Crystal; Symmetry; Case; Theory; Mean density of states in a window of roughly ±0.2 eV centred on EF [states/eV per atom]; Spin polarisation near the Fermi level [%]; Largest single-site spin moment (m_max) [μB]
MnNi2Ga3; P4/mmm; (110) surface, 3.9 Å film; PBEsol; 0.546; -15.82; 3.507